First-principles data

NbCoGe (space group Pnma), +2.25% uniaxial strain along [001], other dimensions held / PBEsol / calculated E<sub>gap</sub> 0.00 eV